As4LaNi6 (P-6m2, no. 187) by r²SCAN → resistivity times mean free path along worst axis 23.6 ×10⁻¹⁶ Ω m²
ScZnGa5 (P4/mmm) by r²SCAN → permittivity at 633 nm (ε1) -20, permittivity at 633 nm (ε2) 28